RPBE//rev-vdW-DF2 predicts that CH3CN(ads) → CH3C(ads) + N(ads) on the Ir(111) surface (remark: not checked against measurements) has a reaction energy (each species adsorbed separately) of -0.84 eV.

optB88-vdW//rev-vdW-DF2 predicts that SiClOCH(CH3)2_ad → SiOCH(CH3)2_ad + Cl_ad on TiSi2(021) (C49 phase, Si termination, axes b > c > a) (remark: not checked against measurements) has a reaction energy (each species adsorbed separately) of -0.49 eV.

RPBE//rev-vdW-DF2 gives Ir(CH2CHCH2)(CO)2* → Ir(CO)2* + CH2CHCH2* over the Si-terminated (011) facet of IrSi (b < a < c) (remark: this method puts whole depositions too far uphill) a reaction energy (each species adsorbed separately) of -0.90 eV.

RPBE//rev-vdW-DF2 predicts that the formation of CH3* and adsorbed atomic carbon from CH3C* on Al-terminated gamma-TiAl(110) (remark: not checked against measurements) has a reaction energy (each species adsorbed separately) of 0.26 eV.

rev-vdW-DF2//r2SCAN+rVV10 predicts that the reaction EtI → C2H5* + I* (EtI = iodoethane) on bare tungsten(110) (cell footprint 1.13 nm²) (remark: not checked against measurements) has a reaction energy (from the separated reactants to the adsorbed products) of -3.28 eV.

r2SCAN+rVV10//rev-vdW-DF2 predicts that the reaction ZnCl2* → ZnCl* + Cl* on Rh(111) (remark: this method puts whole depositions too far uphill; the slab's lower magnetic state isn't used) has a reaction energy (each species adsorbed separately) of -0.31 eV.

rev-vdW-DF2 gives CH2N(ads) → CH2(ads) + N(ads) on the Ru(10-11) surface (remark: not checked against measurements) a reaction energy (each species adsorbed separately) of -0.50 eV.

r2SCAN+rVV10//rev-vdW-DF2 gives conversion of adsorbed cyclic CCCHCHCH into adsorbed CHCHCHCC on NbSi2(10-12) with Si termination (remark: not checked against measurements; the surface itself rearranges) a reaction energy (each species adsorbed separately) of 0.08 eV.

optB88-vdW//rev-vdW-DF2 predicts that HCOOH* → COOH* + H* on Cp-precovered Mo(110) (2.3 Cp/nm²) (1.75 nm² of surface per periodic cell) (remark: not checked against measurements) has a reaction energy (each species adsorbed separately) of -0.55 eV.

RPBE//r2SCAN+rVV10 predicts that the reaction GeH3* → GeH2* + H* (decomposition of an adsorbed fragment; the group's H moves to a surface Si atom that is three or more bonds from its site, and its Ge atom bonds to a surface Si atom that is two bonds from its site) at the two atoms of one dimer (Si-GeH3 and Si-H) on otherwise clean Si(001)-(2×1) surface (cell cross-section 2.36 nm² parallel to the surface) (remark: not checked against measurements) has a reaction energy (to the product, at the best site found) of -0.86 eV.

ωB97M-V//r2SCAN+rVV10 predicts that the etch step *GaCl + *N + HF(g) + H2O(g) → *GaCl-F + *N-H + H2O(g) (HF splitting its H-F bond over GaCl and N, with H2O as the proton's relay) on GaN(0001), with three Cl for every four top Ga atoms (N site with initial N–Ga bond lengths of 1.93, 1.94, 1.95 and 1.98 Å, cell area 1.05 nm²) (remark: not checked against measurements; other bonds change too; the polar slab has an unscreened field; the product isn't quite the equation's) has a reaction energy (from the separated reactants to the separated products) of 0.64 eV, a reaction energy (from the separated reactants to the adsorbed products, before desorption) of -0.31 eV and a desorption energy of the gaseous product of 0.95 eV.

optB88-vdW//r2SCAN+rVV10 gives the reaction N-H* + HfCp2Cl2 → N-Hf(C5H5)2Cl* + HCl (HfCp2Cl2 = dichlorobis(cyclopentadienyl)hafnium) at a full inhibitor layer of acetic acid (bound by AcOH + NH2* → C2H3O2* + NH3; 4.3 per nm²), less one molecule per cell, on a-Si3N4 surface bearing 4.3 NH2 groups and 4.3 NH groups per nm² (cell footprint 1.16 nm²) (remark: not checked against measurements; a spectator ligand has slipped on or left its metal; its edge-sharing tetrahedra may be unusually reactive; one patch of a glass that a learned potential made; the slab has a lower form) a reaction energy (from the separated reactants to the adsorbed products) of 1.47 eV.